Relaxed structures from a DFT study of the aqueous cleavage of the Si-N bond of Si(NH2)2F-N(SiH3)2 (a cluster model of silicon nitride) by OH⁻; 3 further explicit waters

They can include metastable forms and fragments. Learned potentials proposed many of the starting structures.

An intermediate (1 F, 17 H, 3 N, 4 O and 3 Si atoms, charge -1, singlet), relaxed in B3LYP-D4 in a continuum of water:
28
pbc="F F F"
N 1.116 -0.284 0.343
Si -0.172 -0.073 -1.227
N 1.094 -0.706 -2.201
F -1.161 0.119 -2.623
N -1.272 -1.236 -0.446
Si -0.98 -2.917 -0.707
Si -2.656 -0.623 0.382
O -0.454 1.493 -0.778
O 0.098 1.025 3.057
O 0.783 2.677 1.177
O 3.107 2.072 0.202
H 1.462 -1.243 0.425
H 0.674 -0.055 1.241
H 0.991 -0.798 -3.206
H 2.024 -0.952 -1.879
H 0.388 -3.307 -0.27
H -1.108 -3.314 -2.136
H -1.957 -3.715 0.075
H -2.288 0.19 1.572
H -3.501 0.245 -0.48
H -3.492 -1.757 0.851
H 0.027 1.936 0
H 0.33 1.731 2.36
H -0.838 0.826 2.904
H 1.937 0.332 0.264
H 0.528 3.606 1.258
H 2.218 2.402 0.573
H 3.1 2.326 -0.732
